With r²SCAN, we obtain for interstitial B in diamond cubic Si in Fd-3m (charge -1, C1 but nearly Cs symmetry) a mean distance from B to 2 Si neighbours (for the defect's B, 64-site cell, one k-point) of 1.964 Å and a net spin moment of 0 μB.

Calculations on a chromium atom occupying a silicon lattice site in 4H-SiC in P63mc, no. 186 (4H polytype, charge 0, spin 1, on the quasi-cubic site of Si, about C3v symmetry, nucleus: C with 4 Si at 1.89 to 1.90 Å, 3.11 Å from the atom with the most spin) with DD-PBE0 on HSE06 geometries yield an isotropic ¹³C hyperfine coupling a of -0.53 MHz, an axial ¹³C hyperfine coupling b (A∥ = a + 2b) of 0.86 MHz and a net spin on the atom (in its Voronoi cell) of -0.006 electrons.

Calculations on ZrSi2-type LuGe2 with r²SCAN with spin–orbit coupling (remark: not checked against measurements) yield a product ρλ of resistivity and mean free path (constant mean free path, along a) of 12.3 ×10⁻¹⁶ Ω m², a product ρλ of resistivity and mean free path (constant mean free path, along b) of 23.1 ×10⁻¹⁶ Ω m², a product ρλ of resistivity and mean free path (constant mean free path, along c) of 9.50 ×10⁻¹⁶ Ω m² and a product ρλ of resistivity and mean free path (constant mean free path, averaged over directions) of 13.0 ×10⁻¹⁶ Ω m².

With transition-state theory on rev-vdW-DF2//r²SCAN+rVV10, we obtain for RuO4 adsorbed on a full inhibitor layer of methanethiol (bound by MeSH → CH3S* + ½ H2; 6.3 per nm²), less one molecule per cell, on bare Ru(0001) (1.57 nm² cell) (remark: not checked against measurements; the inhibitors move aside, over an unknown barrier; with estimated vibrations) a Arrhenius activation energy of molecular desorption (250 °C) of 3.02 eV, a log10 of the rate constant of molecular desorption in s⁻¹ (150 °C) of -18.3, a log10 of the rate constant of molecular desorption in s⁻¹ (250 °C) of -11.4 and a log10 of the rate constant of molecular desorption in s⁻¹ (350 °C) of -6.7.

With ωB97M-V//ωB97X-D3(BJ), we obtain for the gas-phase dissociation SnEt2⁺ → SnEt⁺ + C2H5 (remark: not checked against measurements) a dissociation energy at 0 K of 1.43 eV.

Calculations on an O atom (bonded to 2 In and 2 Zn; 3.70 Å from the defect) at interstitial H (charge -1; as a hydroxyl; nearest metals Zn at 2.3 Å, Zn at 2.5 Å, In at 2.7 Å, In at 2.9 Å and In at 2.9 Å) in non-crystalline In-Zn oxide of metal composition In:Zn = 2:1 with LAK on r²SCAN geometries (remark: such values missed their lab check; a learned potential made the glass; it may ionize in a larger cell; metals trap two of the electrons, and in HSE06 such forms are almost never as stable as charge +1; includes a lasting rearrangement of the glass) yield a quadrupole coupling C_Q of ¹⁷O of 1.80 MHz.

With r²SCAN-D4//ωB97X-D3(BJ), we obtain for gaseous TiF4(OH2) (name: aquatetrafluorotitanium) (remark: not checked against measurements; DFT may falsely share the charge between the ion's pieces) an adiabatic ionization energy (the cation is in loosely held pieces) of 11.64 eV.

With r²SCAN, we obtain for a Ga atom (neighbours O at 1.90, 1.92, 1.97, 1.98 and 1.99 Å; nearest metal Zn at 2.80 Å; 3.74 Å from the defect) at interstitial H (charge 0; as H on metal; nearest metals Zn at 1.7 Å, Ga at 2.2 Å, Ga at 2.7 Å, In at 2.9 Å and Zn at 3.2 Å) in amorphous InGaZnO4 (cooled at 3 K/ps) (remark: a learned potential made the glass; this form is never the stable one in HSE06) a net s spin on the atom (in its PAW sphere) of -0.002 electrons, a net p spin on the atom (in its PAW sphere) of -0.001 electrons and a net d spin on the atom (in its PAW sphere) of 0.001 electrons.

With r²SCAN+rVV10, we obtain for a W atom (in Cl3W; bonded to 3 Cl, and to 3 W of the surface) of reacted WCl5 (split into Cl3W (on W) and 2 × Cl (on W)) on bare W(110) (coverage 0.88 per nm²) (remark: other products may be lower) a shortest bond length W-Cl of 2.32 Å, a longest bond length W-Cl of 2.55 Å, a shortest bond length W-W (to the surface) of 2.52 Å, a longest bond length W-W (to the surface) of 2.81 Å and a height above the adsorbate-free surface's top heavy atom of 2.1 Å.

With vdW-DF2, we obtain for atomic hydrogen adsorbed on the clean (111) facet of Rh (coverage 1.01 per nm²) a shortest bond from adsorbate H to surface Rh of 1.86 Å.

With LC-ωPBE-D3(BJ)/SMD//B3LYP-D4, we obtain for the reaction of Ge(OH)3-H with F⁻ in water that breaks the Ge–H bond (3 further explicit waters, etchant at 1 mol/L, associative path) (remark: this method missed its lab check) a Gibbs energy of the reactant complex relative to the separated reactants (25 °C) of 25.1 kJ/mol, a Gibbs energy of the first transition state relative to the separated reactants (Ge-F forms, 25 °C) of 40.0 kJ/mol, a Gibbs energy of the first intermediate relative to the separated reactants (adduct, 25 °C) of 37.5 kJ/mol, a Gibbs energy of the second transition state relative to the separated reactants (Ge-H breaks, 25 °C) of 156.6 kJ/mol, a Gibbs energy of the second intermediate relative to the separated reactants (with the bond broken and a new group on the center, 25 °C) of 143.9 kJ/mol and a Gibbs energy of the third transition state relative to the separated reactants (2 H transfers, 25 °C) of 156.0 kJ/mol.

Calculations on interstitial O at the asymmetric 48.9° grain boundary (1 -4 0)/(-10 -2 7) (Σ51) in bcc Mo (site ranked 89 of 121 from the most stable by a learned potential, 0.81 solute atoms per nm²) with r²SCAN + Landauer transport (remark: this method missed its lab check on pure metals' clean boundaries) yield a specific resistance added to the clean boundary's of 0.026 fΩ m², a specific resistance of 1.05 fΩ m², a mean electron reflection probability (incident from the (1 -4 0) grain) of 57.0 %, a mean electron reflection probability (incident from the (-10 -2 7) grain) of 54.8 % and a Landauer conductance per area of 0.5348 ×10¹⁵ S/m².